| Crystal | Case | Functional | Remark | Average energy of the next-to-lowest majority-spin W d band within the conduction band, from the valence band edge [eV] | Bottom of the second-lowest majority-spin W d level in the conduction band above the valence band edge [eV] | Highest energy of the second majority-spin W d-like level from the bottom in the conduction band above the top of the valence band [eV] | Filling of the second-lowest majority-channel W d resonance in the conduction band [%] | Second-lowest majority-spin W d conduction-band level weight on W [%] |
|---|---|---|---|---|---|---|---|---|
| rutile GeO2 (P42/mnm) with W on 2.08% of the Ge sites (7.5×10²⁰ cm⁻³) | periodic array of neutral dopants, at the undoped r2SCAN lattice, site symmetry mmm, no spin-orbit coupling | r2SCAN | not checked against measurements; another form is close in energy, and other methods may prefer it; dopant states pin the Fermi level, so the carrier count is an estimate | 3.61 | 3.60 | 3.61 | 0.0 | 76 |